Computed values

With LDA on r2SCAN+rVV10 geometries, we obtain for a vacuum-separated ZrO2 (101) slab containing 6 cation planes and constructed from the tetragonal structure (space group P42/nmc) (Nb/N codoped, 1 Nb for Zr and 1 N for O per 45 Å² cell, cation layer 2, clean, hkl relative to a 3.6 Å × 3.6 Å × 5.2 Å cell) (remark: not checked against measurements) a Nb incorporation energy from monoclinic NbON with monoclinic ZrO2 formed of 0.554 eV per Nb and a ΔE_vac(doped) − ΔE_vac(undoped) with ΔE_vac taken as dopant-side face minus far face of -0.01 eV.